DFT results

Calculations on CeSi2 (I41/amd) with r²SCAN+SOC yield a N(E) within ~0.2 eV of E_F of 1.598 states/eV per atom.

Calculations on the (100) surface of IrPtNi2Al4 (I4mm) (10.1 Å film) with DFT (LDA) yield a calculated band-gap energy of 0.00 eV.

With DFT-HSE06, we obtain for a neutral Ga vacancy in Ba3GaO5 (I4/mcm) (36-atom cell, from the pure elements) (remark: doubtful: it includes the strain energy of another functional's geometry) an E_form of 4.63 eV.

With DFT-r2SCAN, we obtain for neutral antisite palladium on the nickel sublattice in PdNiGe (P4/nmm, #129) (24-atom cell, from the pure elements) an E_form of 0.10 eV.

Calculations on CrRu5Si4(1 1 0) surface (P4/mmm, #123) (8.2 Å film) with DFT-r2SCAN (remark: not the ground state) yield a WF of 4.82 eV.

Calculations on a tungsten-for-calcium substitution in MgZn2-type CaCd2 (1 in 12) with r²SCAN+SOC (remark: doubtful: it includes the strain energy of another functional's geometry) yield a substitution energy of 5.29 eV.

With r²SCAN+SOC, we obtain for the (100) surface of Ca2Pd3Sb2 (C2/m) (14.9 Å film) a WF of 3.62 eV.

With DFT-PBEsol, we obtain for Ba2PtAl(11-20) surface (R3m, #160) (8.9 Å film) a surface energy per unit area of 0.55 J m-2.

With DFT-PBEsol, we obtain for In2Ga3Al2N7 (Cm, #8) a Hill shear modulus of 87.28 GPa, a polycrystalline Young's modulus (Hill) of 223.9 GPa, a ν_H of 0.283 and a calculated Vickers hardness (empirical relation) of 13.18 GPa.

Calculations on Au3O4(0 1 0) surface (P21/c, #14) (13.6 Å film) with DFT-HSE06 yield a WF of 6.92 eV.

Calculations on MgPtIn(1 0 0) surface (I4mm, #107) (13.9 Å film) with r²SCAN+SOC yield a WF of 3.94 eV.

With MACE-MPA-0 (machine-learned potential), we obtain for Pd5Se (C2/m, #12) a volume per atom of 15.7 A^3/atom.

Calculations on an iodine-for-selenium substitution (site 3 of 4) in Cd2ZnSSe2 (Pm, #6) (1 in 8) with PET-OMat-S (machine-learned potential) yield a substitution energy of 0.81 eV.

Calculations on a zinc-for-aluminum substitution (next to 4 P) in InAl3P3Sb (R3m, #160) (1 in 12) with optPBE-vdW (remark: doubtful: the moment doesn't fit the electron count, so bands are partly filled on this k-mesh) yield a total spin moment per cell of 0.551 μ_B and a maximum site-projected spin moment of 0.054 μ_B.

Calculations on Sc4AlInN6 (Cmmm, #65) with PET-OMat-S+D3(BJ) (machine-learned potential) (remark: doubtful: the cell and its end members may not have kept one structure) yield a Sc2InN3–Sc2AlN3 mixing energy (I4/mmm endmembers as reference) of 20.47 meV atom⁻¹.

Calculations on TiCoAl (P63/mmc, #194) with DFT-PBEsol yield a compression modulus of 163 GPa.